Simulation summary

1. zirconium (space group P63/mmc), B trapped at a vacancy, vacancies in equilibrium, under 1 bar each of B2H6 and H2, if no compound forms: RPBE on rescaled r2SCAN geometries (remark: not checked against measurements; a site further from the vacancy may bind it more; beyond the dilute limit, so only a formal value) log10 of the equilibrium concentration of dissolved B in atoms per host atom at 800 °C -0.6
2. ditantalum nitride (space group P-31m), B_i, B takes a site of N and pushes that atom out, under 1 bar each of B2H6 and H2, if no compound forms: r2SCAN+rVV10 on rescaled r2SCAN geometries (remark: not checked against measurements; the lowest interstitial has a host atom off its site, which may take a high barrier to reach; in the undisturbed crystal it would dissolve less, bind to vacancies more strongly and perhaps move faster; beyond the dilute limit, so only a formal value) log10 of the equilibrium concentration of dissolved B in atoms per host atom at 100 °C 5.6, log10 of the equilibrium concentration of dissolved B in atoms per host atom at 400 °C 5.4, log10 of the equilibrium concentration of dissolved B in atoms per host atom at 800 °C 5.5
3. trimolybdenum silicide (space group Pm-3n), B_i, under 1 bar each of B2H6 and H2, if no compound forms: PBEsol on rescaled r2SCAN geometries (remark: not checked against measurements) log10 of the equilibrium concentration of dissolved B in atoms per host atom at 100 °C -38.3, log10 of the equilibrium concentration of dissolved B in atoms per host atom at 400 °C -18.6, log10 of the equilibrium concentration of dissolved B in atoms per host atom at 800 °C -9.3
4. tungsten carbide (space group P-6m2), B_i, under 1 bar each of B2H6 and H2, if no compound forms: r2SCAN+rVV10 on rescaled r2SCAN geometries (remark: not checked against measurements; beyond the dilute limit, so only a formal value) log10 of the equilibrium concentration of dissolved B in atoms per host atom at 400 °C -0.3, log10 of the equilibrium concentration of dissolved B in atoms per host atom at 800 °C 1.6
5. iron (space group Im-3m), B_i, ferromagnetic, under 1 bar each of B2H6 and H2, if no compound forms: PBEsol on rescaled RPBE geometries (remark: the same calculation in RPBE missed its lab check on heats of solution; beyond the dilute limit, so only a formal value) log10 of the equilibrium concentration of dissolved B in atoms per host atom at 400 °C -1.3, log10 of the equilibrium concentration of dissolved B in atoms per host atom at 800 °C 1.3
6. Nb4N3 (space group I4/mmm), B_i, under 1 bar each of B2H6 and H2, if no compound forms: PBEsol on rescaled r2SCAN geometries (remark: not checked against measurements; beyond the dilute limit, so only a formal value) log10 of the equilibrium concentration of dissolved B in atoms per host atom at 100 °C 19.0, log10 of the equilibrium concentration of dissolved B in atoms per host atom at 400 °C 12.3, log10 of the equilibrium concentration of dissolved B in atoms per host atom at 800 °C 9.4
7. Ta4N5 (space group I4/m), B_i, under 1 bar each of B2H6 and H2, if no compound forms: r2SCAN (remark: not checked against measurements) log10 of the equilibrium concentration of dissolved B in atoms per host atom at 100 °C -34.1, log10 of the equilibrium concentration of dissolved B in atoms per host atom at 400 °C -16.7, log10 of the equilibrium concentration of dissolved B in atoms per host atom at 800 °C -8.6
8. niobium metal (space group Im-3m), B trapped at a vacancy, vacancies in equilibrium, under 1 bar each of B2H6 and H2, if no compound forms: r2SCAN+rVV10 on rescaled r2SCAN geometries (remark: not checked against measurements; beyond the dilute limit, so only a formal value) log10 of the equilibrium concentration of dissolved B in atoms per host atom at 400 °C -1.4, log10 of the equilibrium concentration of dissolved B in atoms per host atom at 800 °C 2.1